Computed values

Calculations on In1 O3 Sc1 in R32 with RPBE yield a lowest zone-centre optic mode frequency (negative when imaginary) of 139.0 cm⁻¹.